Computed values

crystal & symmetry & system & functional & remark & result & experiment \\
\hline
NaLiTa2O6 & R3 & W substituting for Ta (site 2 of 2), 1 in 8 & PBEsol & - & theoretical largest eigenvalue gap in the neighborhood of the Fermi level 2.599 eV; theoretical energy gap between occupied and unoccupied states 0.000 eV & - \\
aluminum arsenide (110) surface & - & 4.1 Å thick & PBE & - & theoretical VBM–CBM gap 1.94 eV & bulk AlAs (zincblende, F-43m): band gap 2.15 eV (300 K, indirect) \\
KAg₂SbTe₄ (100) surface & I-42m, #121 & 11.0 Å thick & RPBE & - & E_vac − E_CBM 3.95 eV & - \\
WTi₃O₈ & Cmmm, #65 & tantalum-on-titanium substitution (Ta_Ti) (site 1 of 2), substituted fraction x = 1/6 & r2SCAN+rVV10 & - & average DOS within approximately ±0.4 eV of the Fermi level 0.483 states/eV per atom & - \\
AlInN2 & Pmc21 & - & PBEsol & - & cell volume per atom 12.8 A^3/atom & - \\
omega-phase titanium (10-10) surface & - & 18.5 Å thick & PBE & - & average nearest-neighbor distance 2.669 Å; geometric slab thickness excluding atomic radii 16.87 Å; shortest interatomic contact 2.580 Å & - \\
VSnSe₄ & C2/m, #12 & free-standing 2D crystal, 2-layer slab & PBE+D3(BJ) & - & average nearest-neighbor distance 2.527 Å; geometric thickness (center to center of the outermost atoms) 8.972 Å; average interlayer spacing 5.795 Å & - \\
SiGe₅N₈ & Cc, #9 & neutral missing nitrogen atom (v_N) (site 5 of 8), simulation box of 28 atoms & LDA & doubtful & net magnetic moment of the simulation cell (spin only) 0.498 μ_B; max. atomic spin moment ms 0.191 μ_B & - \\
BeHgZnTe₃ & Cm, #8 & - & r2SCAN & - & cell volume per atom 28.4 A^3/atom & - \\
RhCo & P-6m2, #187 & - & RPBE & - & average DOS within approximately ±0.2 eV of the Fermi level 1.086 states/eV per atom; mean carrier speed at the Fermi energy 3.633 10⁵ m/s; spin polarization around the Fermi energy -26.07 %; max. atomic spin moment ms 1.974 μ_B & - \\
YAlN₂ (11-20) surface & P3m1, #156 & 6.9 Å thick & HSEsol & - & ionization potential 4.29 eV & - \\
orthorhombic palladium monosilicide & - & gallium-on-silicon substitution (Ga_Si), 12.5% Ga substitution & PBE & - & average DOS within approximately ±0.4 eV of the Fermi level 0.268 states/eV per atom & - \\
WMoSi₄ & Cmme, #67 & - & LDA & - & theoretical VBM–CBM gap 0.00 eV & - \\
NbWS₄ & P-6m2, #187 & phosphorus-on-sulfur substitution (P_S) (next to 3 W), 25% P substitution & PBE+D3(BJ) & - & average distance from the dopant site to its 3 nearest neighbors 2.293 Å; relative change in mean atomic volume 0.397 % & - \\
SnPbO₂ & P4/nmm, #129 & free-standing 2D crystal, 2-layer slab & rev-vdW-DF2 & - & average nearest-neighbor distance 2.279 Å; geometric thickness (center to center of the outermost atoms) 7.607 Å; average interlayer spacing 5.266 Å & - \\
Cd₄SSeTe₂ & Cm, #8 & - & Stillinger-Weber (force field) & without LO-TO splitting & top zone-centre optical mode 340 1/cm & - \\
cubic sodium bismuthide & - & - & r2SCAN & - & cell length a 7.606 Å & - \\
Ba₂Ag₂CS (11-20) surface & P-6m2, #187 & 6.4 Å thick & LDA & - & theoretical VBM–CBM gap 0.00 eV & - \\
zinc-blende tin carbide (110) surface & - & 7.2 Å film with H-terminated surfaces & WC & - & ionization potential 4.55 eV & - \\
VTaO₄ (100) surface & Cmmm, #65 & 6.6 Å thick & PBE & - & average nearest-neighbor distance 1.890 Å; geometric slab thickness excluding atomic radii 6.085 Å; shortest interatomic contact 1.795 Å & - \\
gamma-titanium aluminide & - & neutral missing titanium atom (v_Ti), supercell of 32 atoms, under titanium-rich conditions & r2SCAN+rVV10 & doubtful: it includes the strain energy of another functional's geometry & formation energy E_f 2.29 eV & - \\
TaWTe₄ & P-6m2, #187 & antimony-on-tungsten substitution (Sb_W), substituted fraction x = 1/4 & LDA & doubtful & average DOS within approximately ±0.4 eV of the Fermi level 0.633 states/eV per atom & - \\
wurtzite GaSb & P63mc & (10-10) surface, 14.9 Å film & PET-OMAD-S (machine-learned potential) & - & specific surface energy 0.45 J/m^2 & - \\
ScGa₃O₆ & Cm, #8 & neutral missing gallium atom (v_Ga) (site 2 of 3), 30-atom supercell, referenced to the pure elements & PBE & doubtful: it includes the strain energy of another functional's geometry & formation energy E_f 8.39 eV & - \\
ZrSiC₂ & P3m1, #156 & neutral missing carbon atom (v_C) (next to 4 Zr), simulation box of 32 atoms & r2SCAN & doubtful: the moment doesn't fit the electron count, so bands are partly filled on this k-mesh & net magnetic moment of the simulation cell (spin only) 1.312 μ_B; max. atomic spin moment ms 0.147 μ_B & - \\
WMo₃SeS₅Te₂ & Pm, #6 & - & SevenNet-l3i5+D3(BJ) (machine-learned potential) & - & cell volume per atom 19.2 A^3/atom & - \\
MgHg2S3 & P3m1 & (11-20) surface, 8.2 Å film & HSE06@PBE & - & theoretical VBM–CBM gap 2.22 eV & - \\
Ti₃N₂ (0001) surface & R-3c, #167 & 9.5 Å thick & BLYP & doubtful: it includes the strain energy of another functional's geometry & specific surface energy 2.34 J/m^2 & - \\
NiSi₃P₄ & I-42m, #121 & - & PBEsol & - & cell length a 5.167 Å; lattice parameter c 10.33 Å & a = 5.16, c = 10.35 Å \\
B1 cadmium(II) oxide & - & antimony-on-cadmium substitution (Sb_Cd), substituted fraction x = 1/16 & LDA & - & cell length a 4.672 Å; average distance from the dopant site to its 6 nearest neighbors 2.312 Å; relative change in mean atomic volume 2.087 % & - \\
Pt₄NiPdSi₃ & Pm, #6 & - & AM05 & - & formation energy per atom -0.72 eV atom⁻¹ & - \\
Hg₃Li (0001) surface & P6₃/mmc, #194 & 4.8 Å thick & PBEsol & doubtful & average DOS within approximately ±0.2 eV of the Fermi level 0.606 states/eV per atom & - \\